rock-salt MgO, (N$_{\mathrm{O}}$–Li$_{\mathrm{Mg}}$) defect complex, charge +3, spin 1/2, about Cs symmetry, nucleus: Li with 3 O at 1.84 to 1.85 Å, 1 N at 1.86 Å and 3 Mg at 2.45 Å, part of the defect, 1.86 Å from the atom with the most spin
functional: DD-PBE0 on HSE06 geometries
⁷Li Fermi contact coupling A$_{iso}$: 27.3 MHz
⁷Li dipolar hyperfine coupling T (A∥ = a$_{iso}$ + 2T): 5.20 MHz
nuclear quadrupole coupling constant of lithium-7: -0.38 MHz
spin density integrated over the atom's Voronoi cell: 0.032 electrons